First-principles data

substitutional F at the O site in amorphous InGaZnO4, O site originally coordinated by Ga (1.83 Å) and two Zn (1.93 and 1.96 Å)
functional: HSE
remark: a learned potential made the glass; not checked against measurements; one site in one model; one of its charges may have a lower form; the ion has left its site, so it's more like an interstitial near a neutral vacancy; includes a lasting rearrangement of the glass
transition level below conduction band (+1/-1): -1.01 eV

amorphous indium gallium oxide with an atomic In:Ga ratio of 1:1, Ga atom (bonded to 4 O; 3.36 Å from the defect) at interstitial H (charge -1; as H on metal; nearest metals In at 1.7 Å, Ga at 2.7 Å, In at 2.8 Å, Ga at 2.8 Å and Ga at 3.4 Å)
functional: HSE06 on r2SCAN geometries
remark: such values missed their lab check; a learned potential made the glass; usually not the lowest form at this charge
quadrupole coupling C_Q of ⁷¹Ga: -18.6 MHz

amorphous In2O3, In atom (bonded to 5 O and 1 H; to 5 O without the defect; 2.08 Å from the defect) at interstitial H (charge -1; as H on metal; nearest metals In at 2.0 Å, In at 2.1 Å, In at 2.4 Å, In at 2.8 Å and In at 3.3 Å)
functional: LAK on r2SCAN geometries
remark: such values missed their lab check, which had only other elements; a learned potential made the glass; usually not the lowest form at this charge
quadrupole coupling C_Q of ¹¹⁵In: -145 MHz

first intermediate in the aqueous cleavage of the Si-O bond of Si-OH at a corner of the cube Si8O12, whose other corners bear H (a cluster model of SiO2) by water, 3 further explicit waters, in pure water, associative path; at this point: adduct
functional: B3LYP-D4/C-PCM
Si-O distance (bond to the leaving group): 1.669 Å

h-BN in P63/mmc, Al on B's site next to C on B's site, at the measured lattice, charge 0, spin 1/2, about C1 symmetry, nucleus: B with 3 N at 1.43 to 1.44 Å, 2.47 Å from the atom with the most spin
functional: DD-PBE0 on HSE06 geometries
isotropic ¹¹B hyperfine coupling a: 2.42 MHz
axial ¹¹B hyperfine coupling b (A∥ = a + 2b): 1.84 MHz
quadrupole coupling eQVzz/h of ¹¹B: 3.52 MHz
net spin on the atom (in its Voronoi cell): 0.032 electrons

isolated Al2O3(010) slab of 10 cation layers built from the θ phase (C2/m), hkl relative to a 11.8 Å × 2.9 Å × 5.6 Å cell, unpassivated
functional: r2SCAN+rVV10
remark: not checked against measurements
effective coordination number in cation layer 1 (counted from the surface, mean of both faces): 4.2

amorphous indium zinc oxide with an atomic In:Zn ratio of 5:1, O atom (of a hydroxyl; neighbours Zn at 1.91 Å (which has 3 O), Zn at 1.96 Å (4 O); H at 1.000 Å; 1.0 Å from the defect) at interstitial H (charge -1; as a hydroxyl; nearest metals Zn at 2.4 Å, Zn at 2.4 Å, Zn at 2.5 Å, In at 2.5 Å and In at 3.1 Å)
functional: r²SCAN
remark: such values missed their lab check; a learned potential made the glass; metals trap two of the electrons, and in HSE06 such forms are almost never as stable as charge +1; includes a lasting rearrangement of the glass
quadrupole coupling C_Q of ¹⁷O: 5.14 MHz
field-gradient asymmetry η: 0.72

pristine GaN (10-10) facet, Br atom (bonded to H, and to Ga of the surface) of intact adsorbed HBr, adsorbed at an areal density of 1.01/nm²
functional: HSE06 ΔSCF on r2SCAN+rVV10 geometries
remark: its lab check passed, but had no case like this; at best metastable, as a reacted form is lower
core-level Br 3d5/2 binding energy (from the vacuum level of the adsorbate-free surface, calibrated to one measured line): 76.65 eV